titanium molybdenum hafnium oxide (TiMoHfO9) (P4mm), on the lattice of TiMoIrO9
functional: r²SCAN
magnetic moment per atom: 0.3 Bohr magnetons per atom

thallium nickel gallium fluoride (TlNiGaF6) (P312)
functional: DD-RSH-CAM
magnetic moment per atom: 0.2 Bohr magnetons per atom

intermetallic Co2Ag2CuIr (C2/m)
functional: PBEsol
magnetic moment per atom: 0.7 Bohr magnetons per atom

intermetallic FePtPd3Cu3 (Pmm2)
functional: r²SCAN
magnetic moment per atom: 0.5 Bohr magnetons per atom

intermetallic Co2PtNi2Al5 (Amm2)
functional: vdW-DF-cx
magnetic moment per atom: 0.0 Bohr magnetons per atom

Mn2Ti3AlS8 (R-3m)
functional: LDA
magnetic moment per atom: 0.6 Bohr magnetons per atom

Pt3Ni (P4/mmm)
functional: PBEsol
magnetic moment per atom: 0.4 Bohr magnetons per atom

TiMnCo6 (P4/mmm)
functional: PBEsol
magnetic moment per atom: 0.0 Bohr magnetons per atom

intermetallic RuCo7 (P-6m2)
functional: r2SCAN+rVV10
magnetic moment per atom: 1.7 Bohr magnetons per atom

intermetallic CrAl4 (I4/m), spins alternating (001) planes
functional: HSE06
magnetic moment per atom: 0.0 Bohr magnetons per atom

aluminum nickel oxide (AlNiO3) (R3c), on the lattice of TiNiO3
functional: r²SCAN
magnetic moment per atom: 0.2 Bohr magnetons per atom

manganese selenide (Mn2Se3) (P21/m)
functional: LDA
magnetic moment per atom: 1.5 Bohr magnetons per atom

intermetallic RuAg4Cu5 (P3m1)
functional: MS-PBEl
magnetic moment per atom: 0.1 Bohr magnetons per atom

PuNaCO5 (P63/mmc), +3.6% biaxial strain in the (11-20) plane, other dimensions held
functional: LDA+U
magnetic moment per atom: 0.4 Bohr magnetons per atom

intermetallic ReNiSn (P-43m), at 15 GPa
functional: PBEsol
magnetic moment per atom: 0.0 Bohr magnetons per atom

uranium palladium arsenide (UPdAs2) (P4/nmm)
functional: PBEsol+SOC
magnetic moment per atom: 0.2 Bohr magnetons per atom